Computed values

At the ωB97X-D3(BJ) level, gaseous Ta(NtBu)⁻ (triplet, anion of: (tert-butylimido)tantalum) shows a zero-point energy of 3.416 eV. At the ωB97X-D3(BJ) level, gaseous OsOF4 (name: tetrafluorooxoosmium) shows a zero-point energy of 0.359 eV, a lowest harmonic wavenumber of 91 cm-1 and a highest harmonic wavenumber of 1184 cm-1. According to ωB97X-D3(BJ), gaseous Co(EtCp)H⁻ (triplet, anion of: (ethylcyclopentadienyl)hydridocobalt) has a zero-point energy of 3.894 eV. According to ωB97X-D3(BJ), gaseous SbEtCl2 (name: dichloro(ethyl)antimony) has a zero-point energy of 1.857 eV. At the ωB97X-D3(BJ) level, gaseous ScCl3⁺ (doublet, cation of: scandium trichloride) shows a zero-point energy of 0.100 eV. According to ωB97X-D3(BJ), gaseous MnMe(CO)⁻ (quartet, anion of: carbonyl(methyl)manganese) has a zero-point energy of 1.091 eV, a lowest harmonic wavenumber of 79 cm-1 and a highest harmonic wavenumber of 3048 cm-1. According to ωB97X-D3(BJ), gaseous Zr(vinyl)Cl3⁺ (doublet, cation of: trichloro(vinyl)zirconium) has a zero-point energy of 1.164 eV. According to ωB97X-D3(BJ), gaseous AuMe3 (name: trimethylgold) has a zero-point energy of 2.950 eV. At the ωB97X-D3(BJ) level, gaseous Ti(GeH3)Cl3 (name: trichloro(germyl)titanium) shows a zero-point energy of 0.758 eV, a lowest harmonic wavenumber of 70 cm-1 and a highest harmonic wavenumber of 2190 cm-1. According to ωB97X-D3(BJ), gaseous CHF2 (name: difluoromethyl radical) has a zero-point energy of 0.523 eV. At the ωB97X-D3(BJ) level, gaseous RhCl2Br⁻ (quartet, anion of: bromodichlororhodium) (remark: a ground state's spin is unsure) shows a zero-point energy of 0.066 eV. At the ωB97X-D3(BJ) level, gaseous Zn(OiPr)2 (name: diisopropoxozinc) shows a zero-point energy of 5.354 eV.